First-principles data

Crystal, System, Functional, Remark, "5-cell median of log₁₀ permeability at 25 °C in the dilute limit, with permeability in mol·m/(m²·s·Pa)"
normal-density amorphous SiO₂ generated by bond switching, one HCl molecule, transition-state theory on rev-vdW-DF2 on r²SCAN+rVV10 geometries, "not checked against measurements; the glass is a bond-switching model; may hold only below about 10^5 Pa; uncertain by an order of magnitude or more; a real film may be far more permeable; in some cells the gas only turns or shifts at the saddle, or the top is approximate, as no saddle converged", -35.0